Simulation summary

With DD-PBE0 on HSE06 geometries, we obtain for W on Ga's site in zinc-blende GaAs in F-43m (charge +1, spin 1, about Td symmetry, nucleus: As with 4 Ga at 2.45 to 2.46 Å, 4.72 Å from the atom with the most spin, mean of 12 alike) (remark: the isotropic part lacks core polarization) an isotropic part of the ⁷⁵As hyperfine interaction of 2.31 MHz and a b(⁷⁵As) (anisotropic hf term, A∥ = a + 2b) of 0.42 MHz.